Calculated properties

| Compound | Space group | Case | Functional | Remark | Result | experimental value |
|---|---|---|---|---|---|---|
| orthorhombic CuMnPd2 | Pmmm, no. 47 | - | PET-OMat-S (machine-learned potential) | not the ground state | VRH shear modulus G 48.63 GPa; Young's modulus (Voigt–Reuss–Hill average) 130.7 GPa; ν_VRH 0.343; v_L (polycrystal) 4.601 km/s; shear sound speed (polycrystalline) 2.248 km/s; Debye characteristic temperature from elastic data 309.8 K | - |
| MgCd3Zn2S6 | P3m1 | - | PET-OMat-S (machine-learned potential) | - | VRH shear modulus G 21.16 GPa; Young's modulus (Voigt–Reuss–Hill average) 56.48 GPa; C11 84.20 GPa; C12 44.02 GPa; C13 38.43 GPa; C33 104.1 GPa | - |
| hexagonal AgInSb2 | P-6m2, no. 187 | - | MACE-MPA-0 (machine-learned potential) | - | VRH shear modulus G 8.46 GPa; Young's modulus (Voigt–Reuss–Hill average) 24.05 GPa; C11 56.56 GPa; C12 46.98 GPa; C13 46.38 GPa; C33 74.91 GPa | - |
| cubic Cu6NiPt | Fm-3m, no. 225 | - | PET-OMat-S (machine-learned potential) | - | VRH shear modulus G 57.56 GPa; Young's modulus (Voigt–Reuss–Hill average) 153.9 GPa; C11 196.9 GPa; C12 137.2 GPa; C44 89.14 GPa | - |
| pyrochlore Lu2Zr2O7 | Fd-3m | - | SevenNet-0 (machine-learned potential) | - | VRH shear modulus G 83.85 GPa; Young's modulus (Voigt–Reuss–Hill average) 216.7 GPa; C11 314.2 GPa; C12 104.0 GPa; C44 72.05 GPa | - |
| cubic strontium zirconium oxide | - | under 4.5 GPa | rigid-ion Morse (force field) | - | VRH shear modulus G 106.9 GPa; Young's modulus (Voigt–Reuss–Hill average) 273.3 GPa; C11 451.7 GPa; C12 81.90 GPa; C44 72.88 GPa; ν_VRH 0.278 | SrZrO3 (Pnma) at ambient pressure: Poisson's ratio = 0.25; SrZrO3 (perovskite, Pnma) at ambient pressure: Young's modulus = 170 GPa |
| orthorhombic ordered Ta0.5Nb0.5Bi | Imm2, no. 44 | - | DFT-LDA | doubtful | VRH shear modulus G 45.90 GPa; Young's modulus (Voigt–Reuss–Hill average) 123.5 GPa; ν_VRH 0.345; v_L (polycrystal) 3.873 km/s; shear sound speed (polycrystalline) 1.885 km/s; Debye characteristic temperature from elastic data 224.2 K | - |
| Ge11Si | Cm | - | PET-OMAD-S (machine-learned potential) | - | VRH shear modulus G 40.42 GPa; Young's modulus (Voigt–Reuss–Hill average) 100.8 GPa; ν_VRH 0.246; empirical Vickers hardness estimate 6.103 GPa; v_L (polycrystal) 4.861 km/s; shear sound speed (polycrystalline) 2.820 km/s | - |
| ScSbSe2Te | R3m | - | SevenNet-l3i5+D3(BJ) (machine-learned potential) | - | VRH shear modulus G 18.25 GPa; Young's modulus (Voigt–Reuss–Hill average) 47.04 GPa; C11 71.66 GPa; C12 26.98 GPa; C13 22.69 GPa; C33 51.19 GPa | - |
| BaCaZr2O6 | Fm-3m | - | MACE-MPA-0 (machine-learned potential) | - | VRH shear modulus G 84.36 GPa; Young's modulus (Voigt–Reuss–Hill average) 214.4 GPa; C11 305.9 GPa; C12 80.66 GPa; C44 69.44 GPa; ν_VRH 0.271 | - |
| Na2MnCoAs2 | P-4m2 | - | MACE-MPA-0 (machine-learned potential) | - | VRH shear modulus G 21.98 GPa; Young's modulus (Voigt–Reuss–Hill average) 53.20 GPa; C11 80.47 GPa; C12 17.90 GPa; C13 17.22 GPa; C33 33.34 GPa | - |
| cubic barium titanium oxide | - | - | DFT (PBEsol) | - | VRH shear modulus G 116.4 GPa; Young's modulus (Voigt–Reuss–Hill average) 287.2 GPa; C11 319.0 GPa; C12 110.0 GPa; C44 125.1 GPa | Young's modulus = 120 GPa (cubic, ceramic, above Tc), C11 = 214 GPa (cubic), C12 = 140 GPa (cubic), C44 = 108 GPa (cubic, single crystal, paraelectric phase); BaTiO3 (tetragonal, P4mm): shear modulus = 67 GPa (polycrystal, 293 K, isotropic average from single-crystal data) |